Crystal & Space group & System & Theory & Remark & Result & observed \\
\hline
W2Mo5 & #139 & neutral tungsten antisite on the molybdenum site (next to 8 Mo), 35-atom cell, Mo-rich & r2SCAN+SOC & doubtful: it includes the strain energy of another functional's geometry & formation energy 0.01 eV & - \\
Zn2SeTe & #156 & - & LDA & - & calculated widest gap near the Fermi level 0.322 eV; calculated gap between filled and empty levels 0.322 eV & ZnSe0.5Te0.5 (alloy, F-43m): band gap 2.3 eV \\
Ag2CdSiS2Se2 & Fmm2 & (110) surface, 8.5 Å film & PBEsol & - & ionization energy 5.63 eV & - \\
RuPtP(110) surface & #216 & 11.8 Å film & HSE06 & - & work function 4.96 eV & - \\
ZnGa2Se3Te & #5 & - & SCAN & - & mean electron effective mass 0.17 m_e & - \\
Ba3Sr(001) surface & #63 & 6.8 Å film & r²SCAN & - & surface energy 0.33 J/m2 & - \\
RhPd4 & #166 & - & r²SCAN & - & lattice constant a 2.754 Å; lattice constant c 33.49 Å; density 11.97 g/cm³; mean distance to the nearest neighbour 2.721 Å; shortest distance between two atoms 2.700 Å & - \\
Pd6CuZn2(100) surface & #69 & 4.0 Å film & vdW-DF-cx & - & calculated band gap 0.00 eV & - \\
TiAl3-type TaPd3 & - & - & r²SCAN & - & lattice constant a 11.69 Å; lattice constant c 8.006 Å & a = 3.88, c = 7.978 Å (D022) \\
Sr2Pb4O4Br3Cl & #1 & - & r2SCAN+rVV10 & - & density 6.363 g/cm³; mean distance to the nearest neighbour 2.496 Å; lattice constant a 7.013 Å; lattice constant b 7.070 Å; lattice constant c 7.898 Å; mean distance from Cl to its 2 nearest neighbours 2.873 Å & - \\
Y2VO5 & #15 & - & PBEsol & - & largest spin moment on one atom 0.694 μB & - \\
Mg2SiTe4 & #121 & neutral magnesium-site vacancy, 56-atom cell, from the pure elements & MACE-MPA-0 (machine-learned potential) & - & formation energy 2.36 eV & - \\